r²SCAN+rVV10 gives the (0001) surface of PtS2 in R-3m (ending in S over Pt, from the bulk band edges) an IP of 6.39 eV.